First-principles data

SiBCN glass (H atomic fraction 8%, model stoichiometry Si$_{28}$B$_{24}$N$_{54}$C$_8$H$_{10}$), reaction B-N + H2O → B-OH + H-N of one molecule with one B-N bond, at one 1.45 Å bond picked for a low transition state, with the attacked B bonded to 3 N, and the leaving N to 1 H and 2 B at angles of 104° and 118° to the bond, before the molecule comes by r²SCAN+rVV10 (remark: the glass is a bond-switching model) → net charge on the attacked B by Bader partitioning 2.28 e, leaving N Bader charge -2.00 e